Relaxed structures from a DFT study of these cases:
- a 2-atom In cluster on bare CoSi2(111), ending in a Si-Co-Si trilayer
- a single In adatom on bare CoSi2(111), ending in a Si-Co-Si trilayer
- a 3-atom In cluster on bare CoSi2(111), ending in a Si-Co-Si trilayer
- a 4-atom In cluster on bare CoSi2(111), ending in a Si-Co-Si trilayer
- a 5-atom In cluster on bare CoSi2(111), ending in a Si-Co-Si trilayer
- a 6-atom In cluster on bare CoSi2(111), ending in a Si-Co-Si trilayer

They can include metastable forms and reference structures, such as a clean host or a free molecule. Learned potentials proposed many of the starting structures, and made any amorphous part.

A slab (Co27In5Si54), relaxed in r2SCAN+rVV10 with the first 27 atoms held:
86
Lattice="11.2586 0 0 -5.6293 9.7502 0 0 0 26.1" pbc="T T F"
Si 0 0 2
Si 3.753 0 2
Si 7.506 0 2
Si -1.876 3.25 2
Si 1.876 3.25 2
Si 5.629 3.25 2
Si -3.753 6.5 2
Si 0 6.5 2
Si 3.753 6.5 2
Co 0 2.167 2.766
Co 3.753 2.167 2.766
Co 7.506 2.167 2.766
Co -1.876 5.417 2.766
Co 1.876 5.417 2.766
Co 5.629 5.417 2.766
Co -3.753 8.667 2.766
Co 0 8.667 2.766
Co 3.753 8.667 2.766
Si 1.876 1.083 3.532
Si 5.629 1.083 3.532
Si 9.382 1.083 3.532
Si 0 4.333 3.532
Si 3.753 4.333 3.532
Si 7.506 4.333 3.532
Si -1.876 7.584 3.532
Si 1.876 7.584 3.532
Si 5.629 7.584 3.532
Si 0.009 2.169 5.039
Si 3.757 2.167 5.026
Si 7.497 2.173 5.03
Si -1.876 5.42 5.03
Si 1.884 5.418 5.026
Si 5.629 5.42 5.024
Si -3.746 8.661 5.027
Si 0.002 8.667 5.028
Si 3.752 8.654 5.031
Co 9.378 1.078 5.829
Co 3.757 4.335 5.846
Co 1.889 1.072 5.861
Co 5.625 1.083 5.875
Co 0.007 4.343 5.852
Co 7.499 4.345 5.852
Co -1.873 7.584 5.857
Co 1.872 7.577 5.862
Co 5.637 7.578 5.858
Si 11.255 -0.001 6.625
Si -1.877 3.251 6.615
Si 1.883 3.252 6.633
Si 3.752 6.495 6.649
Si 1.876 9.743 6.648
Si 5.627 3.253 6.653
Si -3.752 6.5 6.663
Si 0.005 6.499 6.673
Si -1.871 9.744 6.673
Si 1.905 1.088 8.139
Si 9.356 1.085 8.099
Si 0.019 4.342 8.134
Si 3.762 4.324 8.132
Si 7.491 4.328 8.133
Si -1.857 7.582 8.105
Si 1.874 7.572 8.148
Si 5.622 7.569 8.142
Si 5.626 1.079 8.163
Co 11.23 0.018 8.923
Co 9.373 3.242 8.915
Co 7.525 0.006 8.959
Co 1.895 3.255 8.951
Co 5.633 3.251 8.962
Co -3.728 6.516 9.002
Co -0.015 6.511 9.04
Co 3.755 6.488 8.953
Co -1.879 9.715 9.033
Si 0.002 2.155 9.482
Si -1.901 5.375 9.526
Si -3.833 8.699 9.524
Si 3.783 2.168 9.609
Si 7.486 2.159 9.614
Si 1.915 5.429 9.616
Si 5.624 5.415 9.586
Si 3.751 8.647 9.567
Si 0.061 8.7 9.58
In -2.03 7.762 11.365
In 1.806 2.91 11.634
In 9.424 2.853 11.599
In 0.017 5.698 11.715
In -0.033 3.526 13.998

A slab (Co27In5Si54), relaxed in r2SCAN+rVV10 with the first 27 atoms held:
86
Lattice="11.2586 0 0 -5.6293 9.7502 0 0 0 26.1" pbc="T T F"
Si 0 0 2
Si 3.753 0 2
Si 7.506 0 2
Si -1.876 3.25 2
Si 1.876 3.25 2
Si 5.629 3.25 2
Si -3.753 6.5 2
Si 0 6.5 2
Si 3.753 6.5 2
Co 0 2.167 2.766
Co 3.753 2.167 2.766
Co 7.506 2.167 2.766
Co -1.876 5.417 2.766
Co 1.876 5.417 2.766
Co 5.629 5.417 2.766
Co -3.753 8.667 2.766
Co 0 8.667 2.766
Co 3.753 8.667 2.766
Si 1.876 1.083 3.532
Si 5.629 1.083 3.532
Si 9.382 1.083 3.532
Si 0 4.333 3.532
Si 3.753 4.333 3.532
Si 7.506 4.333 3.532
Si -1.876 7.584 3.532
Si 1.876 7.584 3.532
Si 5.629 7.584 3.532
Si 0.001 2.165 5.025
Si 3.757 2.153 5.026
Si 7.505 2.154 5.023
Si -1.87 5.419 5.025
Si 1.869 5.424 5.025
Si 5.631 5.416 5.028
Si -3.745 8.667 5.025
Si 0.007 8.668 5.019
Si 3.743 8.669 5.022
Co 3.744 4.326 5.828
Co 7.514 4.32 5.838
Co 5.623 7.595 5.838
Co 1.877 1.081 5.865
Co 5.632 1.072 5.879
Co 9.384 1.082 5.863
Co 0 4.331 5.865
Co -1.861 7.591 5.864
Co 1.87 7.588 5.879
Si 1.879 3.25 6.645
Si 5.631 3.249 6.62
Si 9.379 3.249 6.648
Si -3.752 6.499 6.599
Si 3.754 6.5 6.619
Si 5.628 9.746 6.648
Si 0 6.502 6.658
Si -1.873 9.747 6.659
Si 1.877 9.749 6.659
Si 1.876 1.074 8.106
Si 9.378 1.079 8.102
Si -0.007 4.335 8.106
Si 3.762 4.337 8.067
Si 7.501 4.332 8.103
Si -1.859 7.591 8.145
Si 5.627 7.577 8.103
Si 5.635 1.073 8.158
Si 1.871 7.59 8.158
Co 5.612 3.284 8.938
Co 3.776 6.466 8.938
Co 7.503 6.497 8.881
Co -0.004 0.006 9.012
Co 3.734 0.003 9.025
Co 7.525 0.009 9.019
Co -1.872 3.242 9.012
Co 1.889 3.256 9.014
Co -0.006 6.479 9.024
Si 0.009 2.171 9.501
Si 3.808 2.192 9.497
Si 7.439 2.228 9.531
Si -1.973 5.441 9.529
Si 5.685 5.447 9.538
Si 1.927 5.451 9.497
Si -3.78 8.569 9.528
Si 3.774 8.577 9.531
Si -0.001 8.665 9.566
In 9.056 0.894 11.238
In 2.277 0.824 11.283
In -0.022 4.802 11.283
In 3.828 4.376 11.492
In 0.04 2.185 12.48

A slab (Co27In5Si54), relaxed in RPBE with the first 27 atoms held:
86
Lattice="11.2586 0 0 -5.6293 9.7502 0 0 0 26.1" pbc="T T F"
Si 0 0 2
Si 3.753 0 2
Si 7.506 0 2
Si -1.876 3.25 2
Si 1.876 3.25 2
Si 5.629 3.25 2
Si -3.753 6.5 2
Si 0 6.5 2
Si 3.753 6.5 2
Co 0 2.167 2.766
Co 3.753 2.167 2.766
Co 7.506 2.167 2.766
Co -1.876 5.417 2.766
Co 1.876 5.417 2.766
Co 5.629 5.417 2.766
Co -3.753 8.667 2.766
Co 0 8.667 2.766
Co 3.753 8.667 2.766
Si 1.876 1.083 3.532
Si 5.629 1.083 3.532
Si 9.382 1.083 3.532
Si 0 4.333 3.532
Si 3.753 4.333 3.532
Si 7.506 4.333 3.532
Si -1.876 7.584 3.532
Si 1.876 7.584 3.532
Si 5.629 7.584 3.532
Si -0.001 2.167 5.058
Si 3.756 2.159 5.056
Si 7.502 2.156 5.054
Si -1.872 5.42 5.058
Si 1.871 5.424 5.056
Si 5.628 5.416 5.061
Si -3.747 8.669 5.059
Si 0.007 8.671 5.052
Si 3.742 8.669 5.054
Co 1.878 1.085 5.941
Co 9.38 1.082 5.936
Co 0.002 4.334 5.941
Co 3.741 4.327 5.911
Co 7.513 4.321 5.915
Co -1.86 7.593 5.937
Co 5.622 7.596 5.915
Co 5.63 1.075 5.96
Co 1.87 7.588 5.96
Si -3.752 6.501 6.727
Si 7.506 0 6.79
Si 11.257 0 6.771
Si 1.876 3.25 6.777
Si 9.382 3.248 6.771
Si 5.629 3.253 6.755
Si -0.001 6.501 6.788
Si 3.755 6.498 6.755
Si -1.876 9.749 6.788
Si 1.876 1.079 8.239
Si 9.378 1.081 8.236
Si -0.004 4.335 8.239
Si 3.748 4.331 8.209
Si 7.51 4.327 8.233
Si 5.626 7.59 8.233
Si 5.633 1.076 8.29
Si -1.86 7.593 8.265
Si 1.872 7.591 8.29
Co -3.753 6.5 9.049
Co 5.612 3.287 9.117
Co 3.777 6.466 9.118
Co -0.003 0.011 9.181
Co 3.726 0.003 9.195
Co 7.53 0.014 9.196
Co -1.869 3.242 9.181
Co 1.883 3.254 9.213
Co -0.011 6.475 9.196
Si 0.003 2.168 9.733
Si 3.806 2.171 9.75
Si 7.45 2.215 9.769
Si -1.957 5.443 9.765
Si 1.907 5.46 9.75
Si 5.692 5.453 9.761
Si -3.771 8.583 9.765
Si 3.767 8.594 9.769
Si -0.001 8.666 9.802
In 2.02 0.954 11.687
In 9.24 1.002 11.68
In -0.04 4.521 11.687
In 3.829 4.377 11.786
In 0.044 2.191 13.967

A slab (Co27In5Si54), relaxed in RPBE with the first 27 atoms held:
86
Lattice="11.2586 0 0 -5.6293 9.7502 0 0 0 26.1" pbc="T T F"
Si 0 0 2
Si 3.753 0 2
Si 7.506 0 2
Si -1.876 3.25 2
Si 1.876 3.25 2
Si 5.629 3.25 2
Si -3.753 6.5 2
Si 0 6.5 2
Si 3.753 6.5 2
Co 0 2.167 2.766
Co 3.753 2.167 2.766
Co 7.506 2.167 2.766
Co -1.876 5.417 2.766
Co 1.876 5.417 2.766
Co 5.629 5.417 2.766
Co -3.753 8.667 2.766
Co 0 8.667 2.766
Co 3.753 8.667 2.766
Si 1.876 1.083 3.532
Si 5.629 1.083 3.532
Si 9.382 1.083 3.532
Si 0 4.333 3.532
Si 3.753 4.333 3.532
Si 7.506 4.333 3.532
Si -1.876 7.584 3.532
Si 1.876 7.584 3.532
Si 5.629 7.584 3.532
Si 0.006 2.173 5.064
Si 3.752 2.166 5.054
Si 7.499 2.175 5.057
Si -1.871 5.415 5.057
Si 1.876 5.414 5.053
Si 5.629 5.415 5.054
Si -3.746 8.664 5.059
Si 0 8.666 5.057
Si 3.749 8.658 5.061
Co 1.886 1.078 5.941
Co 5.624 1.083 5.948
Co 9.375 1.084 5.901
Co 0.005 4.342 5.945
Co 3.751 4.331 5.92
Co 7.505 4.344 5.931
Co -1.87 7.58 5.937
Co 1.866 7.574 5.94
Co 5.637 7.578 5.929
Si 11.249 0.003 6.741
Si -1.878 3.251 6.759
Si 1.88 3.252 6.772
Si 5.628 3.254 6.762
Si -3.75 6.501 6.776
Si 0.003 6.495 6.799
Si 3.751 6.493 6.757
Si -1.876 9.742 6.782
Si 1.878 9.744 6.76
Si 9.356 1.091 8.209
Si 3.757 4.321 8.245
Si -1.858 7.578 8.235
Si 1.895 1.091 8.262
Si 5.624 1.077 8.271
Si 0.011 4.339 8.275
Si 7.499 4.331 8.256
Si 1.869 7.571 8.269
Si 5.621 7.571 8.251
Co 7.527 0.009 9.118
Co 11.216 0.021 9.085
Co 9.365 3.231 9.122
Co 5.633 3.25 9.116
Co 3.754 6.486 9.106
Co 1.897 3.256 9.154
Co -3.726 6.52 9.169
Co -0.018 6.512 9.238
Co -1.884 9.713 9.193
Si 0.005 2.155 9.715
Si -3.852 8.706 9.721
Si 3.794 2.159 9.801
Si 7.47 2.154 9.823
Si -1.907 5.366 9.768
Si 1.924 5.431 9.826
Si 5.626 5.419 9.775
Si 3.751 8.638 9.766
Si 0.064 8.712 9.782
In -2.061 7.797 11.656
In 1.852 2.842 11.947
In 9.402 2.773 11.926
In 0.054 5.68 12.003
In -0.006 3.52 14.442

A slab (Co27In6Si54), relaxed in r2SCAN+rVV10 with the first 27 atoms held:
87
Lattice="11.2586 0 0 -5.6293 9.7502 0 0 0 26.1" pbc="T T F"
Si 0 0 2
Si 3.753 0 2
Si 7.506 0 2
Si -1.876 3.25 2
Si 1.876 3.25 2
Si 5.629 3.25 2
Si -3.753 6.5 2
Si 0 6.5 2
Si 3.753 6.5 2
Co 0 2.167 2.766
Co 3.753 2.167 2.766
Co 7.506 2.167 2.766
Co -1.876 5.417 2.766
Co 1.876 5.417 2.766
Co 5.629 5.417 2.766
Co -3.753 8.667 2.766
Co 0 8.667 2.766
Co 3.753 8.667 2.766
Si 1.876 1.083 3.532
Si 5.629 1.083 3.532
Si 9.382 1.083 3.532
Si 0 4.333 3.532
Si 3.753 4.333 3.532
Si 7.506 4.333 3.532
Si -1.876 7.584 3.532
Si 1.876 7.584 3.532
Si 5.629 7.584 3.532
Si 0.005 2.158 5.03
Si 3.749 2.153 5.028
Si 7.504 2.166 5.029
Si -1.88 5.424 5.033
Si 1.879 5.413 5.038
Si 5.631 5.417 5.036
Si -3.743 8.674 5.03
Si -0.008 8.672 5.028
Si 3.754 8.671 5.034
Co -0.009 4.328 5.833
Co 3.756 4.313 5.848
Co 1.863 7.595 5.841
Co 5.639 7.597 5.842
Co 1.874 1.082 5.878
Co 5.627 1.086 5.852
Co 9.378 1.09 5.853
Co 7.504 4.33 5.854
Co -1.876 7.592 5.866
Si 3.746 0.005 6.636
Si 7.496 0.002 6.625
Si 11.254 0.003 6.634
Si 5.624 3.249 6.632
Si 1.87 3.252 6.627
Si 9.376 3.256 6.629
Si -3.757 6.511 6.618
Si -0.008 6.502 6.618
Si 3.748 6.501 6.568
Si 5.631 1.083 8.091
Si 9.384 1.077 8.084
Si 0.002 4.332 8.061
Si 3.764 4.309 8.117
Si 7.497 4.339 8.086
Si -1.874 7.597 8.14
Si 1.866 7.589 8.106
Si 5.651 7.601 8.113
Si 1.882 1.075 8.155
Co 3.76 6.494 8.842
Co 3.778 0.018 8.992
Co 7.508 0.012 9.001
Co 11.224 0.005 9.004
Co 5.647 3.241 9.03
Co -1.868 3.264 9.033
Co 1.851 3.284 8.981
Co 0.014 6.461 8.965
Co 7.494 6.491 8.96
Si 0.035 2.156 9.516
Si 7.519 2.164 9.482
Si -1.884 5.475 9.496
Si 1.959 5.472 9.502
Si 5.557 5.463 9.512
Si 0.001 8.607 9.535
Si 3.735 8.561 9.508
Si 3.7 2.201 9.552
Si -3.758 8.671 9.554
In 0.157 4.459 11.222
In 9.557 0.801 11.264
In 5.563 1.055 11.319
In 7.334 4.471 11.281
In -1.827 3.315 13.081
In 7.613 0.966 13.691

A slab (Co27In6Si54), relaxed in r2SCAN+rVV10 with the first 27 atoms held:
87
Lattice="11.2586 0 0 -5.6293 9.7502 0 0 0 26.1" pbc="T T F"
Si 0 0 2
Si 3.753 0 2
Si 7.506 0 2
Si -1.876 3.25 2
Si 1.876 3.25 2
Si 5.629 3.25 2
Si -3.753 6.5 2
Si 0 6.5 2
Si 3.753 6.5 2
Co 0 2.167 2.766
Co 3.753 2.167 2.766
Co 7.506 2.167 2.766
Co -1.876 5.417 2.766
Co 1.876 5.417 2.766
Co 5.629 5.417 2.766
Co -3.753 8.667 2.766
Co 0 8.667 2.766
Co 3.753 8.667 2.766
Si 1.876 1.083 3.532
Si 5.629 1.083 3.532
Si 9.382 1.083 3.532
Si 0 4.333 3.532
Si 3.753 4.333 3.532
Si 7.506 4.333 3.532
Si -1.876 7.584 3.532
Si 1.876 7.584 3.532
Si 5.629 7.584 3.532
Si 0 2.161 5.017
Si 3.75 2.166 5.024
Si 7.509 2.166 5.024
Si -1.879 5.407 5.026
Si 1.88 5.407 5.026
Si 5.63 5.422 5.024
Si -3.765 8.674 5.023
Si 0 8.67 5.034
Si 3.765 8.674 5.023
Co -1.893 7.58 5.843
Co 1.893 7.58 5.843
Co 1.872 1.089 5.855
Co 5.629 1.091 5.863
Co 9.388 1.089 5.855
Co 0 4.315 5.856
Co 3.759 4.332 5.856
Co 7.5 4.332 5.856
Co 5.63 7.584 5.881
Si 3.746 0.005 6.635
Si 7.513 0.005 6.635
Si 0 6.498 6.585
Si 0 0.006 6.654
Si 1.88 3.244 6.656
Si 5.63 3.247 6.665
Si 9.379 3.244 6.656
Si 3.758 6.497 6.66
Si 7.501 6.497 6.66
Si 1.867 1.087 8.135
Si 5.629 1.083 8.135
Si 9.393 1.087 8.135
Si 0 4.304 8.128
Si 3.758 4.33 8.098
Si 7.502 4.329 8.098
Si -1.912 7.6 8.111
Si 1.913 7.6 8.111
Si 5.63 7.588 8.161
Co 0.001 6.534 8.857
Co 0.001 0.006 8.966
Co 1.9 3.263 8.999
Co 5.63 3.272 9.045
Co 9.36 3.263 8.999
Co -3.737 6.48 9.018
Co 3.739 6.48 9.018
Co -1.896 9.748 8.964
Co 1.896 9.748 8.962
Si -1.791 5.449 9.495
Si 1.792 5.449 9.494
Si 5.63 5.459 9.538
Si 0.001 8.644 9.483
Si 3.744 2.136 9.559
Si 7.515 2.135 9.558
Si 0 2.168 9.589
Si -3.782 8.671 9.608
Si 3.783 8.671 9.608
In 3.527 4.484 11.324
In 7.735 4.481 11.324
In -1.727 9.477 11.63
In 1.737 9.475 11.63
In 5.63 2.567 11.944
In 5.63 0.307 14.087

A slab (Co27In6Si54), relaxed in r2SCAN+rVV10 with the first 27 atoms held:
87
Lattice="11.2586 0 0 -5.6293 9.7502 0 0 0 26.1" pbc="T T F"
Si 0 0 2
Si 3.753 0 2
Si 7.506 0 2
Si -1.876 3.25 2
Si 1.876 3.25 2
Si 5.629 3.25 2
Si -3.753 6.5 2
Si 0 6.5 2
Si 3.753 6.5 2
Co 0 2.167 2.766
Co 3.753 2.167 2.766
Co 7.506 2.167 2.766
Co -1.876 5.417 2.766
Co 1.876 5.417 2.766
Co 5.629 5.417 2.766
Co -3.753 8.667 2.766
Co 0 8.667 2.766
Co 3.753 8.667 2.766
Si 1.876 1.083 3.532
Si 5.629 1.083 3.532
Si 9.382 1.083 3.532
Si 0 4.333 3.532
Si 3.753 4.333 3.532
Si 7.506 4.333 3.532
Si -1.876 7.584 3.532
Si 1.876 7.584 3.532
Si 5.629 7.584 3.532
Si -0.012 2.183 5.04
Si 3.761 2.179 5.041
Si 7.52 2.172 5.042
Si -1.87 5.399 5.032
Si 1.883 5.417 5.04
Si 5.63 5.409 5.039
Si -3.76 8.649 5.04
Si 0.012 8.651 5.039
Si 3.754 8.655 5.042
Co 1.863 1.094 5.823
Co 5.646 1.082 5.849
Co 7.51 4.336 5.848
Co -1.874 7.556 5.839
Co 9.381 1.081 5.853
Co 0.004 4.346 5.866
Co 3.751 4.335 5.864
Co 1.875 7.582 5.857
Co 5.623 7.569 5.859
Si -1.888 9.746 6.467
Si 7.514 0 6.643
Si 11.253 0.001 6.593
Si -1.88 3.256 6.619
Si 1.868 3.26 6.631
Si 5.63 3.262 6.615
Si 3.744 6.499 6.649
Si 7.502 6.493 6.623
Si -0.001 6.498 6.656
Si 1.871 1.114 8.094
Si 5.692 1.103 8.135
Si 9.389 1.075 8.143
Si 7.511 4.332 8.14
Si -1.857 7.543 8.106
Si 5.629 7.55 8.133
Si 1.878 7.573 8.109
Si 0.008 4.344 8.153
Si 3.752 4.329 8.152
Co 3.784 0.019 8.707
Co -1.872 3.241 8.922
Co 5.64 3.249 8.927
Co -5.618 9.742 8.903
Co 1.87 3.237 8.988
Co -3.74 6.482 8.964
Co 3.734 6.502 8.998
Co 1.901 9.724 9.003
Co 0.009 6.517 9.05
Si -3.692 8.691 9.409
Si 3.778 2.169 9.549
Si -0.028 8.726 9.51
Si 3.806 8.684 9.549
Si -0.037 2.173 9.583
Si 7.513 2.178 9.56
Si -1.88 5.361 9.595
Si 1.881 5.385 9.557
Si 5.616 5.392 9.584
In 2.047 7.594 11.422
In 3.669 0.135 11.454
In 0.553 0.195 11.553
In 6.977 7.018 11.612
In -0.926 6.976 11.7
In 1.821 3.205 11.802

A slab (Co27In6Si54), relaxed in r2SCAN+rVV10 with the first 27 atoms held:
87
Lattice="11.2586 0 0 -5.6293 9.7502 0 0 0 26.1" pbc="T T F"
Si 0 0 2
Si 3.753 0 2
Si 7.506 0 2
Si -1.876 3.25 2
Si 1.876 3.25 2
Si 5.629 3.25 2
Si -3.753 6.5 2
Si 0 6.5 2
Si 3.753 6.5 2
Co 0 2.167 2.766
Co 3.753 2.167 2.766
Co 7.506 2.167 2.766
Co -1.876 5.417 2.766
Co 1.876 5.417 2.766
Co 5.629 5.417 2.766
Co -3.753 8.667 2.766
Co 0 8.667 2.766
Co 3.753 8.667 2.766
Si 1.876 1.083 3.532
Si 5.629 1.083 3.532
Si 9.382 1.083 3.532
Si 0 4.333 3.532
Si 3.753 4.333 3.532
Si 7.506 4.333 3.532
Si -1.876 7.584 3.532
Si 1.876 7.584 3.532
Si 5.629 7.584 3.532
Si -0.003 2.174 5.026
Si 3.758 2.175 5.028
Si 7.511 2.169 5.024
Si -1.877 5.412 5.02
Si 1.88 5.418 5.02
Si 5.629 5.412 5.024
Si -3.752 8.668 5.028
Si 0.002 8.662 5.023
Si 3.749 8.671 5.024
Co 5.638 1.079 5.848
Co 5.623 7.582 5.846
Co 1.875 1.094 5.855
Co 9.382 1.086 5.869
Co 0.004 4.339 5.852
Co 3.751 4.341 5.878
Co 7.509 4.332 5.862
Co -1.877 7.574 5.858
Co 1.88 7.581 5.856
Si 0.002 0.003 6.642
Si 3.758 0.002 6.622
Si 5.63 3.244 6.649
Si -1.874 3.259 6.65
Si 0.002 6.503 6.65
Si 7.503 6.492 6.636
Si 7.503 0 6.657
Si 1.876 3.256 6.657
Si 3.748 6.496 6.665
Si 1.901 1.103 8.121
Si 5.645 1.083 8.124
Si 9.363 1.101 8.141
Si 7.503 4.318 8.143
Si 0.002 4.365 8.102
Si -1.861 7.576 8.12
Si 1.878 7.579 8.101
Si 5.612 7.564 8.086
Si 3.749 4.338 8.161
Co 3.771 0.009 8.945
Co 5.626 3.221 8.955
Co -1.854 3.274 8.988
Co 1.854 3.255 9.002
Co 0.022 6.511 9.016
Co 3.758 6.53 9.045
Co 7.475 6.502 8.96
Co -5.609 9.73 8.986
Co 1.876 9.733 9.001
Si -3.739 8.66 9.437
Si -0.016 2.123 9.475
Si 3.773 8.724 9.504
Si 3.762 2.18 9.596
Si 7.505 2.174 9.596
Si 5.63 5.337 9.573
Si -1.91 5.432 9.554
Si 1.895 5.397 9.583
Si -0.019 8.701 9.564
In 5.697 7.447 11.412
In 2.073 7.702 11.413
In -0.035 3.989 11.453
In -2.239 9.493 11.62
In -0.757 6.856 11.847
In 0.499 0.711 11.911

A slab (Co27In6Si54), relaxed in RPBE with the first 27 atoms held:
87
Lattice="11.2586 0 0 -5.6293 9.7502 0 0 0 26.1" pbc="T T F"
Si 0 0 2
Si 3.753 0 2
Si 7.506 0 2
Si -1.876 3.25 2
Si 1.876 3.25 2
Si 5.629 3.25 2
Si -3.753 6.5 2
Si 0 6.5 2
Si 3.753 6.5 2
Co 0 2.167 2.766
Co 3.753 2.167 2.766
Co 7.506 2.167 2.766
Co -1.876 5.417 2.766
Co 1.876 5.417 2.766
Co 5.629 5.417 2.766
Co -3.753 8.667 2.766
Co 0 8.667 2.766
Co 3.753 8.667 2.766
Si 1.876 1.083 3.532
Si 5.629 1.083 3.532
Si 9.382 1.083 3.532
Si 0 4.333 3.532
Si 3.753 4.333 3.532
Si 7.506 4.333 3.532
Si -1.876 7.584 3.532
Si 1.876 7.584 3.532
Si 5.629 7.584 3.532
Si 0 2.158 5.048
Si 3.754 2.164 5.054
Si 7.504 2.164 5.054
Si -1.882 5.407 5.062
Si 1.882 5.407 5.062
Si 5.629 5.42 5.057
Si -3.763 8.674 5.053
Si 0 8.673 5.065
Si 3.763 8.674 5.053
Co 1.876 1.089 5.929
Co 9.382 1.089 5.929
Co 0 4.314 5.931
Co 3.764 4.327 5.942
Co 7.495 4.327 5.942
Co -1.893 7.583 5.913
Co 1.893 7.583 5.913
Co 5.629 1.095 5.95
Co 5.629 7.584 5.955
Si 0 6.501 6.704
Si 0 0.009 6.761
Si 3.748 0.004 6.758
Si 7.51 0.004 6.758
Si 1.882 3.245 6.769
Si 5.629 3.244 6.798
Si 9.377 3.245 6.769
Si 3.755 6.494 6.768
Si 7.504 6.494 6.768
Si 0 4.306 8.246
Si 3.762 4.324 8.239
Si 7.496 4.324 8.239
Si -1.907 7.599 8.224
Si 1.907 7.599 8.224
Si 1.873 1.085 8.253
Si 5.629 1.083 8.275
Si 9.386 1.085 8.253
Si 5.629 7.586 8.275
Co 0 6.535 9.021
Co 0 0.008 9.115
Co -1.898 9.74 9.133
Co 1.897 9.74 9.132
Co 1.9 3.259 9.164
Co 9.358 3.259 9.164
Co -3.736 6.482 9.17
Co 3.736 6.482 9.17
Co 5.629 3.27 9.265
Si -1.79 5.446 9.695
Si 1.789 5.446 9.695
Si 0 8.651 9.709
Si 3.733 2.122 9.787
Si 7.525 2.122 9.788
Si 0 2.17 9.776
Si 5.629 5.47 9.75
Si -3.793 8.667 9.804
Si 3.793 8.667 9.804
In 3.511 4.494 11.65
In 7.748 4.493 11.651
In -1.85 9.28 11.916
In 1.849 9.283 11.915
In 5.628 2.387 12.178
In 5.631 0.065 14.455
